monoclinic HfO₂, lanthanum-for-hafnium substitution paired with a carbon-for-oxygen substitution, O site type: 3 × Hf at mean 2.08 Å, spin polarization 2 μB at q = +1 and 1 μB at q = 0, metastable minimum used for q = 0 by HSE (remark: it has rearranged away from the named sites; one charge is never the lowest (negative U); the host also self-traps holes; such energies were too low in their lab check) -> vertical emission energy for radiative hole capture at charge state 0 1.81 eV, vertical photoionization energy for hole emission from charge state +1 4.14 eV
ordered Hf₀.₅Zr₀.₅O₂ (Pc), tantalum-for-hafnium substitution, M_tot = 0 μ_B at q = -3, M_tot = 1 μ_B at q = -4 by DD-r2SCAN (remark: the host also self-traps holes; such values missed their lab check) -> vertical emission energy for radiative hole capture at charge state -4 4.59 eV
Si, nitrogen at an interstitial site paired with substitutional arsenic, M_tot = 1 μ_B at q = +1, M_tot = 0 μ_B at q = 0 by HSE (remark: one charge is never the lowest (negative U); such energies were too low in their lab check) -> vertical emission energy for radiative electron capture at charge state +1 0.60 eV, vertical photoionization energy for hole emission from charge state +1 0.55 eV
rutile TiO₂ (P4₂/mnm), osmium-for-titanium substitution, M_tot = 1 μ_B at q = +3, M_tot = 2 μ_B at q = +2 by DD-r2SCAN (remark: depends on the cell's size; the host also self-traps holes; such values missed their lab check) -> vertical emission energy for radiative hole capture at charge state +2 0.44 eV, vertical photoionization energy for hole emission from charge state +3 1.92 eV
bromellite (BeO), oxygen-site vacancy, M_tot = 1 μ_B at q = +1, M_tot = 0 μ_B at q = 0 by DD-r2SCAN (remark: such values missed their lab check) -> vertical emission energy for radiative electron capture at charge state +1 4.40 eV, vertical optical ionization energy, electron to the conduction band, initial charge state 0 8.19 eV, vertical emission energy for radiative hole capture at charge state 0 3.52 eV, vertical photoionization energy for hole emission from charge state +1 7.31 eV
alpha-Al2O3 (R-3c), Cu on Al's site, net spin 1 μB at charge -1 and 0 μB at charge -2 by r²SCAN (remark: such energies were too low in their lab check) -> vertical emission energy for radiative electron capture at charge state -1 1.35 eV, vertical optical ionization energy, electron to the conduction band, initial charge state -2 4.41 eV, vertical emission energy for radiative hole capture at charge state -2 2.74 eV, vertical photoionization energy for hole emission from charge state -1 5.80 eV
4H-SiC (P6₃mc), phosphorus-for-carbon substitution paired with a magnesium-for-silicon substitution, on the quasi-cubic site of C and the quasi-cubic site of Si, net spin 2 μB at charge +1 and 1 μB at charge 0 by HISS (remark: the spin is unsure; such values missed their lab check) -> vertical emission energy for radiative electron capture at charge state +1 2.49 eV, vertical optical ionization energy, electron to the conduction band, initial charge state 0 3.44 eV, vertical emission energy for radiative hole capture at charge state 0 0.24 eV, vertical photoionization energy for hole emission from charge state +1 1.19 eV
AlN, aluminum-site vacancy paired with a carbon-for-nitrogen substitution, M_tot = 1 μ_B at q = -1, M_tot = 0 μ_B at q = -2 by DD-r2SCAN (remark: one charge is never the lowest (negative U); a lower electronic state was found; such values missed their lab check) -> vertical emission energy for radiative electron capture at charge state -1 2.89 eV, vertical optical ionization energy, electron to the conduction band, initial charge state -2 4.39 eV, vertical emission energy for radiative hole capture at charge state -2 2.26 eV, vertical photoionization energy for hole emission from charge state -1 3.76 eV